* the gas-phase dissociative electron attachment e⁻ + ReO2F3 → ReO2F2⁻ + F: r²SCAN-D4//ωB97X-D3(BJ) (remark: not checked against measurements) thermochemical threshold energy at 0 K 1.99 eV